Calculated properties

tetragonal BBe4 (space group P4/nmm, no. 129), neutral boron vacancy, 40-atom cell by LAK → DOS within ~0.4 eV of EF 0.119 states/eV per atom